Formula, Symmetry, Method, Ratio of absorption cross-section to particle volume for a small sphere suspended in water at wavelengths of 400 to 700 nm [μm²/μm³], Ratio of absorption cross-section to particle volume for a small sphere suspended in water at wavelengths of 700 to 1350 nm [μm²/μm³]
cubic Ta7AlN8, "Fm-3m, cubic", r2SCAN, 16, 1.6